Computed values

r2SCAN gives a hexagonal Pt2SrSi(11-20) slab (P6222, #180) (7.2-Å-thick slab) a WF of 3.72 eV.

r2SCAN gives monoclinic In8Ag4La (C2/m, #12) a N(E) within ~0.4 eV of EF of 0.349 states/eV per atom, an arithmetic mean of the Voigt and Reuss shear moduli of 17.79 GPa, an aggregate Young's modulus Y (VRH) of 48.85 GPa and a ν_VRH of 0.373.

B3PW91 gives Ga substituting for Nb in ferroelectric LiNbO3 (R3c) (1 in 8) a calculated largest eigenvalue gap in the neighborhood of the Fermi level of 2.651 eV, a calculated HOMO-LUMO energy gap ΔEHL of 1.878 eV, a total magnetic moment per cell of 2 μB and a largest atomic spin magnetic moment of 0.524 μB. As measured, undoped LiNbO3 (R3c) has a band gap of 4.0 eV (approximate).

PBEsol predicts that YCo2Ga2 (P4/nmm) has a bulk modulus of 131 GPa.

MACE-MPA-0 (machine-learned potential) gives monoclinic Mo2Cr3VGe2 (C2, #5) a cell volume per atom of 13.5 Å³/atom.

HSE06 gives the (100) surface of Nb3Ni5Sb5 (C2) (4.6 Å film) a WF of 4.43 eV.

MS-B86bl predicts that the (100) surface of Ta5Au (Cmmm) (3.4 Å film) (remark: doubtful: it includes the strain energy of another functional's geometry) has a surface energy per unit area of 2.60 J/m2.

r2SCAN gives AuZn5 (P21/m) a N(E) within ~0.4 eV of EF of 0.242 states/eV per atom.

PBEsol predicts that the (100) surface of BaMgBi2 (P4/nmm) (9.3 Å film) has a calculated band gap of 0.00 eV.

r2SCAN predicts that tetragonal AlCu3Ti4 (P4mm, #99) has a cell parameter a of 2.995 Å and a c-axis length of 13.11 Å.

LDA gives a trigonal VTi3C2Sb2(11-20) slab (P3m1, #156) (4.8-Å-thick slab) a N(E) within ~0.2 eV of EF of 0.651 states/eV per atom.

PBEsol gives a neutral palladium-site vacancy in tetragonal SnPd4BaP2 (P4/mmm, #123) (32-atom cell, μi = μi(pure element)) an energy of formation of 1.35 eV.